First-principles data

AgCuSb₂S₄ (#31)
functional: GGA-PBEsol
formation energy: -0.24 eV/atom

ZnHg3S2TeSe (Imm2)
functional: GGA-PBEsol
formation energy: -0.28 eV/atom

Mn₃Ta₂Si (#194)
functional: PET-OMat-S (machine-learned potential)
formation energy: -0.46 eV/atom

Li₃PTe₄ (#31)
functional: BLYP
formation energy: -0.57 eV/atom

Hg₂Ca₃P₄ (#12)
functional: PET-OMAD-S (machine-learned potential)
formation energy: -0.74 eV/atom

GaIn₅Mg₄ (#123)
functional: HSE
remark: doubtful: it includes the strain energy of another functional's geometry
formation energy: -0.09 eV/atom

Mo₂TaSe₆ (#8)
functional: PET-MAD-S 1.6 (machine-learned potential)
remark: doubtful: it includes the strain energy of another functional's geometry
formation energy: -0.81 eV/atom

CuPt-ordered In₂PAs (#160)
functional: DFT-LDA
remark: doubtful: it includes the strain energy of another functional's geometry
formation energy: -0.20 eV/atom

powellite (MoCaO₄)
functional: DFT-LDA
remark: doubtful: it includes the strain energy of another functional's geometry
formation energy: -2.76 eV/atom
experimental value: formation enthalpy = -1541.4 kJ/mol (single crystal, 298 K)

WTaGe₂Si₂ (#123)
functional: optPBE-vdW
remark: doubtful: it includes the strain energy of another functional's geometry
formation energy: -0.09 eV/atom

Sn₃TaS₆Se₂ (#6), free-standing 2D crystal, layer number N = 1
functional: PET-MAD-S 1.6 (machine-learned potential)
remark: doubtful: it includes the strain energy of another functional's geometry
formation energy: -0.62 eV/atom

NiRhY₃ (#11)
functional: DFT-LDA
remark: doubtful: it includes the strain energy of another functional's geometry
formation energy: -0.49 eV/atom